RbLiO (101) surface (Pnma, no. 62), terminated by 2 Rb over O, from the bulk band edges
functional: hybrid DFT (HSE06)
electron affinity χ: -0.7 eV

Ba₂(BO₃)Br (P3̄m1, no. 164), O vacancy, Δμ at the growth limit of lowest defect ΔH_f
functional: r²SCAN with HSE06 band edges
remark: further charges may be stable
formation energy (charge +2, Fermi level at VBM): -4.53 eV
formation energy (charge +1, Fermi level at VBM): -1.91 eV
formation energy (charge 0, Fermi level at VBM): 1.37 eV

LiSi₂N₃ (Cmc2₁, no. 36), N vacancy, at (0, 0.23, 0.57) on Wyckoff site 4a, growth optimized to form this defect
functional: r²SCAN with HSE06 band edges
remark: further charges may be stable
formation energy (charge -3, Fermi level at VBM): 18.57 eV

GaAs, substitutional F on the As site, Δμ at the growth limit of lowest defect ΔH_f
functional: r²SCAN with HSE06 band edges
formation energy (charge -4, Fermi level at VBM): 8.29 eV

zinc-blende ZnSe (F-43m), vacancy of Se next to interstitial H
functional: DFT (r2SCAN)
(-1/+1) charge transition level above the VBM: 1.59 eV

Hf0.25Sc0.75Ge2 (Cmcm), random alloy
functional: DFT (r2SCAN)
enthalpy of formation: -0.6 eV atom⁻¹

V3As2 (P4/m), (210) surface, ending in V over 2 V and VAs2 and, on the other side, ending in V over VAs2
functional: DFT (r2SCAN)
average surface energy of the two slab faces: 1.55 J m-2
half the trace of the mean surface stress tensor (tensile positive): 0.4 N/m

InVO₄-III, native O interstitial
functional: r²SCAN with HSE06 band edges
(0/+1) charge transition level above the VBM: 1.69 eV
(0/+1) charge transition level below the CBM: 3.02 eV
(-1/0) charge transition level above the VBM: 3.31 eV
(-1/0) charge transition level below the CBM: 1.40 eV
(-2/-1) charge transition level above the VBM: 3.38 eV
(-2/-1) charge transition level below the CBM: 1.33 eV

Ba₄Sn₃O₁₀ (I4/mmm, no. 139), native O interstitial, Δμ at the growth limit of lowest defect ΔH_f
functional: r²SCAN with HSE06 band edges
remark: further charges may be stable
formation energy ΔE_f with the Fermi level at the center of the bandgap: 2.03 eV

Zr₂N (100) surface (P4₂/mnm, no. 136), terminated by Zr over N
functional: DFT (r2SCAN)
surface energy γ: 2.5 J m-2

InP, complex formed by substitutional Be on the In site and substitutional Cd on the In site
functional: hybrid DFT (HSE06)
magnetic moment (q = -2): 0 Bohr magnetons

beta-ZnP2 (P21/c), P vacancy, site 4e at 0.38 0.57 0.72
functional: hybrid DFT (HSE06)
remark: further charges may be stable
(0/+1) charge transition level above the VBM: 0.51 eV
(0/+1) charge transition level below the CBM: 0.93 eV
(-1/0) charge transition level above the VBM: 1.04 eV
(-1/0) charge transition level below the CBM: 0.39 eV

Sr₄Cu₂O₇ (P2₁/c, no. 14), Sr vacancy, Wyck. 4e, frac. coords [0.29, 0.73, 0.44]
functional: r²SCAN with HSE06 band edges
remark: further charges may be stable
(0/+2) charge transition level above the VBM: 0.35 eV
(0/+2) charge transition level below the CBM: 1.82 eV
(-2/0) charge transition level above the VBM: 1.08 eV
(-2/0) charge transition level below the CBM: 1.09 eV

EuCo₂Al₉ (112̄0) surface (P6/mmm, no. 191), terminated by half a layer of Al over 2 Al and EuCo₂Al₃
functional: DFT (r2SCAN)
WF: 4.1 eV

Pu₃TeBr₇ (P3m1, no. 156)
functional: r²SCAN+rVV10
work function difference ΔΦ between the two faces of the monolayer: 0.38 eV
single-layer total magnetization: 15 μB per formula unit
layer thickness z_max − z_min from atomic coordinates: 3.48 angstrom
lattice strain on going from bulk to free-standing monolayer: 0.5 %
interlayer distance in the bulk crystal: 6.41 angstrom
shortest interlayer contact: 3.93 angstrom

CuTaO₃ (111̄) surface (C2/m, no. 12), terminated by Cu over O
functional: DFT (r2SCAN)
height of occupied surface states above the valence-band maximum (VBM): 0.12 eV
scalar surface stress ½ Tr f (positive if tensile): 0.1 N/m

La₃ZnGaSe₇ (P6₃, no. 173), substitutional Zr on the La site, Δμ at the growth limit of lowest defect ΔH_f
functional: r²SCAN+rVV10 with HSE06 band edges
remark: further charges may be stable
formation energy ΔE_f with the Fermi level at the center of the bandgap: 1.69 eV

NaCuZrS₃ (Cmcm, no. 63), self-localized hole
functional: DFT (r2SCAN)
remark: no self-trapped carrier was found
trapping energy: 0.00 eV

CuMg₂V₂O₈ (001) surface (P2₁/c, no. 14), terminated by O (out of VO) over O, V (out of VO) and Mg, from the bulk band edges
functional: hybrid DFT (HSE06)
electron affinity χ: 5.6 eV

ErCu₄Al₈ (I4/mmm, no. 139), dilute solid solution of tantalum
functional: DFT (r2SCAN)
remark: it replaces Al; with a chemical potential of -0.06 eV for the replaced atom
solution energy relative to the elemental solute: 0.51 eV

hexagonal La₂O₃, complex formed by substitutional F on the O site and a native O interstitial
functional: DFT (r2SCAN)
remark: F_O–O_i(-1) has rearranged away from the named sites
binding energy of the complex (positive means attraction) for (F_O–Oᵢ)′ formed from F_O• + Oᵢ′′: 1.28 eV

scheelite SrWO₄ (I4₁/a, no. 88), substitutional La on the Sr site
functional: r²SCAN with HSE06 band edges
remark: further charges may be stable
number of unpaired electrons per defect of charge +1: 0.00
number of unpaired electrons per defect of charge 0: 1

Al₂Ge₂O₇ (C2/c, no. 15), Al vacancy
functional: r²SCAN with HSE06 band edges
remark: further charges may be stable
(-3/-2) charge transition level above the VBM: 3.52 eV
(-3/-2) charge transition level below the CBM: 2.10 eV

Si, complex formed by Au on a lattice site and the Na interstitial
functional: hybrid DFT (HSE06)
binding energy of the complex (positive means attraction) for Fermi energy at the valence band edge: 0.04 eV
binding energy of the complex (positive means attraction) for Fermi energy at mid-gap: 0.53 eV
binding energy of the complex (positive means attraction) for Fermi energy at the conduction band edge: 1.01 eV
binding energy of the complex (positive means attraction) for neutral pair from neutral constituents: 1.10 eV